hydroxylated monoclinic ZrO$_{2}$ (-111) surface with a bridging OH density of 4.5 nm⁻², inhibitor layer of butanethiol (bound by BuSH + OH* → C4H9S* + H2O), 1.33 nm² surface unit cell | r2SCAN+rVV10 (remark: this method missed its lab check on layers' densities and losses) | reaction energy per molecule for raising the grafting density from 0 to 0.8 nm⁻²: -0.37 eV | reaction energy per molecule for raising the grafting density from 0.8 to 1.5 nm⁻²: -0.34 eV | reaction energy per molecule for raising the grafting density from 1.5 to 2.3 nm⁻²: -0.37 eV | reaction energy per molecule for raising the grafting density from 2.3 to 3 nm⁻²: 0.09 eV | reaction energy per molecule for raising the grafting density from 3 to 3.8 nm⁻²: 0.24 eV
the aqueous reaction H2O + Ge(OH)(GeH3)3 → GeH4 + Ge(OH)2(GeH3)2, undissociated molecules at 1 mol/L in pure water, no explicit solvent | DLPNO-CCSD(T)/CBS//B3LYP-D4 plus ωB97M-V/SMD solvation (remark: checked against only a few measurements) | change in Gibbs energy on reaction at 25 °C: -5.7 kJ/mol
isolated neutral Ca–Ti diatomic system, lowest electronic state found, relative to the separated-atom limit | scalar-relativistic PBE0 (remark: not checked against measurements) | energy relative to the separated atoms at R = 0.5 Å: 902.8 eV | energy relative to the separated atoms at R = 0.6 Å: 534.3 eV | energy relative to the separated atoms at R = 0.7 Å: 317.5 eV | energy relative to the separated atoms at R = 0.8 Å: 188.8 eV | energy relative to the separated atoms at R = 0.9 Å: 119.3 eV | energy relative to the separated atoms at R = 1 Å: 79.42 eV
amorphous SiO2 with 4.1 OH per nm², reaction [C2H5O]* + MoOCl4 → Cl* + [C2H5O]MoOCl3 at a full inhibitor layer of ethanol (bound by EtOH + OH* → C2H5O* + H2O; 3.4 per nm²), 1.45 nm² cell, gas at 10 Pa | transition-state theory on r2SCAN+rVV10 (remark: not checked against measurements; an unconfirmed saddle; one patch of a glass that a learned potential made; the slab has a lower form; with estimated vibrations) | log10 of the net turnover frequency in s⁻¹ at 250 °C, neglecting competing reactions: -5.6 | log10 of the net turnover frequency in s⁻¹ at 400 °C, neglecting competing reactions: -4.6 | log10 of the net turnover frequency in s⁻¹ at 550 °C, neglecting competing reactions: -3.9
gas-phase DEA channel Mo(CF$_{3}$)Cl$_{5}$ + e⁻ → MoCl$_{5}$⁻ + CF$_{3}$ | B2GP-PLYP-D3(BJ)//ωB97X-D3(BJ) (remark: not checked against measurements) | E$_{th}$ (thermochemical, 0 K): -3.38 eV
4H-SiC, K on the Si site (K$_\text{Si}$), 2a site, CN = 4 (C), d$_{avg}$ = 1.88 Å | DD-RSH-CAM | highest thermodynamically stable charge state: 1 e | lowest stable charge state q: -3 e
clean (100) surface of TiN, N atom (in H9NSi3; bonded to 3 Si, and to Ti of the surface) of reacted trisilylamine (rearranged), surface coverage 0.86 nm⁻² | r2SCAN ΔSCF on r2SCAN+rVV10 geometries (remark: its lab check passed, but had no case like this; other products may be lower) | N 1s XPS peak position on a Fermi-referenced binding-energy scale calibrated with one measured line: 398.20 eV | N 1s chemical shift referenced to the substrate's own N 1s line: 0.98 eV | N 1s initial-state shift vs. the substrate line: -0.13 eV | final-state contribution to the N 1s core-level shift relative to the substrate peak: 1.11 eV
Si adatom on Mo/Si-terminated A15 Mo3Si(100), unreconstructed, termination with the lowest surface energy | PBEsol + transition-state theory with r2SCAN vibrations (remark: the same calculation in r2SCAN missed its lab check on pure metals' adatoms) | common logarithm of the diffusion constant of an individual defect in cm² s⁻¹ at 300 °C along the faster of two perpendicular surface axes: -9.1 | log₁₀ of the surface diffusion parameter δD_s (cm³/s) for mass transport on a stoichiometric crystal at 100 °C, along the higher-diffusivity of two orthogonal in-plane axes: -29.4 | log₁₀ of the surface diffusion parameter δD_s (cm³/s) for mass transport on a stoichiometric crystal at 300 °C, along the higher-diffusivity of two orthogonal in-plane axes: -22.5 | log₁₀ of the surface diffusion parameter δD_s (cm³/s) for mass transport on a stoichiometric crystal at 400 °C, along the higher-diffusivity of two orthogonal in-plane axes: -20.7
molecular N$_{2}$ trapped interstitially in an amorphous In/Ga/Zn oxide, In:Ga:Zn = 2:1:3, charge 0, as an N2 molecule, with N bonded to In at 2.60 Å, and N bonded to Zn at 2.42 Å | DFT-r2SCAN (remark: a learned potential made the glass) | N–N bond length: 1.099 Å | ω$_{max}$ of the defect (harmonic, host fixed): 2311 cm⁻¹ | average Bader charge of those N atoms: -0.08 e
dissociation of Si(CH$_{3}$)$_{2}$(OC(CH$_{3}$)(CHC(CH$_{3}$)(O)))* into Si(CH$_{3}$)(OC(CH$_{3}$)(CHC(CH$_{3}$)(O)))* and CH$_{3}$* on Ni(111) | r2SCAN+rVV10//rev-vdW-DF2 (remark: not checked against measurements) | ΔE$_{rxn}$ (species adsorbed separately): -0.21 eV
H interstitial close to the Si(001)/HfO$_{2}$ interface, 2.2 Å into the amorphous HfO2 from interface 1, the upper (001) face of Si against HfO2, bonded to 1 O at charge +1, bonded to 1 Hf + 1 Si at charge -1, Fermi level at the VBM of Si, against H2 molecules | DFT-HSE06 (remark: one site in one model; its depth differs with its charge; not checked against measurements) | ΔH$_{f}$ (q = -1): 1.73 eV
interstitial O in non-crystalline InGaZnO$_{4}$, site relaxing to a peroxide at q = 0, with O–Ga = 1.84 Å and O–In = 2.18 Å on one O, O–Zn = 1.98 and 2.02 Å on the other | DFT-HSE06 (remark: a learned potential made the glass; not checked against measurements, and a related check on crystals missed; a single hole may be bound too weakly; one site in one model) | correlation energy U including structural relaxation: -0.69 eV
self-trapped holes (a peroxide at charge +2) in amorphous In-Ga-Zn oxide (In:Ga:Zn = 2:1:2), on atoms within a few Å of an O site at the top of the valence band, originally bonded to Zn at 1.91 Å, Zn at 1.95 Å, In at 2.04 Å, Zn at 2.22 Å, Fermi level at the conduction band minimum, against the perfect film | DFT-r2SCAN (remark: a learned potential made the glass; not checked against measurements, and a related check on crystals missed; one site in one model; the holes would rather be in the valence band) | charged-state formation energy (q = +2): 3.05 eV
reactant-complex minimum on the gas-phase potential energy surface for Si(OCH$_{3}$)$_{3}$(CH$_{2}$CH$_{2}$CH$_{3}$) + Si(CH$_{3}$)(OSiH$_{3}$)$_{3}$ → Si(CH$_{3}$)(OCH$_{3}$)$_{2}$(CH$_{2}$CH$_{2}$CH$_{3}$) + Si(OCH$_{3}$)(OSiH$_{3}$)$_{3}$, singlet; second reactant: a molecular model of a methyl; surface modeled: a low-k organosilicate | ωB97X-D3(BJ) | r(Si–O) of the scissile bond: 1.63 Å | MBO of the Si–O bond that breaks in the reaction: 1.19 | r(Si–C) of the scissile bond: 1.84 Å | MBO of the Si–C bond that breaks in the reaction: 1.24 | r_Si–C (bond formed during the reaction): 4.56 Å | Mayer bond order for the silicon–carbon bond established in the course of the reaction: 0.00
pseudomorphic Ru on Cu(111), 3 monolayers | r2SCAN+rVV10 | work function (WF): 5.38 eV | d$_{min}$(first layer–Cu_sub): 2.66 Å | QTAIM (Bader) charge per atom of the first layer: -0.03 e | magnitude of the Hirshfeld spin population N↑ − N↓ per atom in the top layer: 0.00 Bohr magnetons | surface d-band center vs. E$_{F}$, top layer: -1.84 eV
gas-phase dissociative electron attachment e⁻ + Sc(vinyl)Cl2 → Sc(vinyl)Cl⁻ + Cl | ωB97M-V//ωB97X-D3(BJ) (remark: not checked against measurements) | E$_{th}$ (thermochemical, 0 K): 4.34 eV
aqueous equilibrium [WO3(OH)]⁻ + Cl⁻ + H2O + H⁺ ⇌ [WO2Cl(OH)2(H2O)]⁻ | PBE0-D3(BJ)/SMD//B3LYP-D4 with 12 explicit outer waters (remark: not checked against measurements, and ωB97M-V/SMD's mean absolute error on binding constants is 1.8 log units) | log K value for the reaction at 25 °C: -3.7
Au(111) with 3.4 Br per nm² on its terrace, etch step *AuBr + *Br → AuBr2(g) (the Au is an adatom, and takes Br from the terrace), 1.16 nm² cell | r2SCAN+rVV10 (remark: not checked against measurements) | reaction energy with the products still adsorbed: -0.50 eV
cubic Y$_{4}$PtGa$_{12}$ (space group Im-3m, cubic), r2SCAN-relaxed structure | HSE06 + Boltzmann transport with a constant mean free path (remark: not checked against measurements) | three-axis-averaged transverse orbital Δρ/ρ(0) at Bℓ = 100 T nm (ℓ the mean free path): 8.8 % | three-axis-averaged transverse orbital Δρ/ρ(0) at Bℓ = 1000 T nm (ℓ the mean free path): 220 % | three-axis-averaged longitudinal orbital magnetoresistance at Bλ = 100 T·nm: 5.4 % | three-axis-averaged longitudinal orbital magnetoresistance at Bλ = 1000 T·nm: 34 %
adsorbed N$_{2}$ on Al/Ir-terminated IrAl(110) | rev-vdW-DF2 (remark: this method missed its lab check) | adsorption energy ΔE$_{ads}$ (exothermic negative): -0.60 eV | formation energy with NH$_{3}$(g) and H$_{2}$(g) as reference states: 1.09 eV
gas-phase dissociation SH(NMe2) → SH + NMe2 | ωB97M-V//ωB97X-D3(BJ) (remark: not checked against measurements) | BDE(0 K): 2.54 eV
gas-phase dissociative ionization e⁻ + HfCl3(acac) → HfCl3⁺ + acac + 2 e⁻, acac: acetylacetonato | B2GP-PLYP-D3(BJ)//ωB97X-D3(BJ) (remark: not checked against measurements) | E$_{th}$ (thermochemical, 0 K): 13.55 eV
polar orthorhombic Hf$_{0.5}$Zr$_{0.5}$O$_{2}$ (space group Pca2₁), (111) thin film, in-plane biaxial strain -2%, one Hf$_{16}$Zr$_{16}$O$_{64}$ quasirandom supercell, homogeneous ferroelectric switching with the path passing through the tetragonal polymorph | r2SCAN+rVV10 (remark: this method missed its lab check; real films switch at far lower fields) | ideal coercive field from the steepest point of the switching energy profile, forward: 11.9 MV/cm | intrinsic E$_{c}$ from the steepest slope of the path (backward): 12.7 MV/cm
aqueous Si–O hydrolysis (cluster: Si(OH)$_{3}$-OSiH$_{3}$, model for: SiO$_{2}$, reagent: H2O, assisting species: HF), explicit solvation by 3 further H2O, 1 mol dm⁻³ etchant, by an associative mechanism | ωB97M-V/SMD//B3LYP-D4 (remark: this method missed its lab check) | Gibbs energy change ΔG for forming the prereaction complex from the separated reactants at 25 °C: 25.6 kJ/mol | ΔG of TS1 for Si-O bond formation at 25 °C with respect to the separate reactants: 61.5 kJ/mol | free-energy difference at 25 °C (first intermediate, an adduct, minus separated reactants): 59.2 kJ/mol | G(INT2, adduct) − G(separated reactants) at 25 °C: 86.9 kJ/mol | Gibbs energy of the third reaction intermediate (adduct) minus the summed Gibbs energies of the individual reactants at 25 °C: 79.7 kJ/mol | ΔG of the product complex vs. separated reactants (25 °C): 36.3 kJ/mol